Simulation summary

Within SOGGA, Ir2TiHfY4Si4 in I-42m, #121 (remark: doubtful: it includes the strain energy of another functional's geometry) is found to have a ΔE_mix vs. P-4m2 Y2TiIrSi2 and P-4m2 Y2HfIrSi2 of 7.927 meV/atom.